- low-density a-InGaZnO₄ (ρ = 4.75 g/cm³), O atom (bonded to 2 Ga and 1 Zn; 2.71 Å from the defect) at an O vacancy holding one H (charge -1; as H on metal; the missing O was bonded to 1 In, 1 Ga and 1 Zn; nearest metals Zn at 1.6 Å, Ga at 2.0 Å, In at 2.5 Å, Ga at 3.2 Å and Zn at 3.7 Å): r²SCAN (remark: such values missed their lab check; a learned potential made the glass; metals trap two of the electrons, and in HSE06 such forms are almost never as stable as charge +1) quadrupole coupling C_Q of ¹⁷O 5.57 MHz, field-gradient asymmetry η 0.63